Task: estimate the PET-MAD-S 1.6 (machine-learned potential) result for Ti6Cd2Cu (Fmmm) (+0.75% uniaxial strain along [010]).
Answer: volume 17.1 Å^3/atom

Q: What does HSE give for Mn4SSeTe2 (R3m)?
A: The net spin moment is 2.50 μ_B/atom.

Task: estimate the LDA result for Cs$_2$PbCl$_2$At$_2$ (I4/mmm, no. 139) (remark: without LO-TO splitting).
Answer: ω$_{max}$(Γ) 142 cm⁻¹

Task: estimate the HISS result for BaSrGa$_2$Al$_2$ (P4mm, no. 99) (remark: doubtful).
Answer: electronic density of states near the Fermi level (within about 0.2 eV) 0.115 states/eV per atom

Task: estimate the r²SCAN result for 2H-AlP (-0.8% (0001) biaxial strain).
Answer: lattice parameter a 3.831 Å, unit-cell edge length c 6.370 Å, density 2.377 g/cm³, average distance from each atom to its closest neighbor 2.356 Å, smallest first-neighbour distance of phosphorus 2.356 Å and longest P bond length in the first coordination shell 2.375 Å
In the lab, unstrained AlP (cubic, F-43m) shows a density of 2.4 g/cm³ (300 K).

Task: estimate the GGA-PBEsol result for TlAsF$_4$ (C2, no. 5).
Answer: lowest q = 0 optical phonon frequency ν$_{opt}$ (minus sign if imaginary) 41.95 cm⁻¹, direction-averaged optical dielectric constant 2.732 and directionally averaged long-wavelength refractive index 1.653

Q: What does LDA+SOC give for MgHfCu$_2$Ga$_2$ (P$\bar{3}$m1, no. 164)?
A: The electronic density of states near the Fermi level (within about 0.2 eV) is 0.283 states/eV per atom.

Q: What does GGA-PBEsol give for K$_2$NaBi (P6$_3$/mmc, no. 194) (-2% (0001) biaxial strain)?
A: The lowest q = 0 optical phonon frequency ν$_{opt}$ (minus sign if imaginary) is 32.45 cm⁻¹.

Q: What does r²SCAN give for Sr$_2$NaO$_2$Br (R$\bar{3}$m, no. 166) (remark: doubtful)?
A: The harmonic mean of the directional hole effective masses is 4.616 m_0.

Task: estimate the r²SCAN result for Li2B2ZrO6 (R-3m).
Answer: enthalpy of formation -2.76 eV per atom

Task: estimate the GGA-PBEsol result for K$_3$CuC$_4$N$_4$ (R3c, no. 161).
Answer: theoretical energy gap 4.22 eV

Q: What does MS0 give for Sc$_2$ZrAl$_6$ (P6/mmm, no. 191)?
A: The enthalpy of formation is -0.50 eV per atom.

Task: estimate the GGA-PBEsol result for CdY$_4$Se$_7$ (Cm, no. 8) (lattice parameters set to MgY$_4$Se$_7$ values) (remark: without LO-TO splitting).
Answer: ω$_{max}$(Γ) 230 cm⁻¹

Task: estimate the MACE-MPA-0 (machine-learned potential) result for Ga$_3$InN$_3$As (P3m1, no. 156).
Answer: lowest q = 0 optical phonon frequency ν$_{opt}$ (minus sign if imaginary) 34.72 cm⁻¹

Q: What does r²SCAN give for Mg$_4$LaSi$_3$ (P4/mmm, no. 123) (lattice parameters set to Mg$_4$LaGa$_3$ values)?
A: The average distance from each atom to its closest neighbor is 2.758 Å and the average distance from the Si site to its first coordination shell is 2.703 Å.

Task: estimate the MACE-MPA-0 (machine-learned potential) result for NaAgN2O6 (R-3).
Answer: shear sound speed (polycrystalline) 1.772 km s⁻¹ and Debye temperature from elastic constants 247.4 K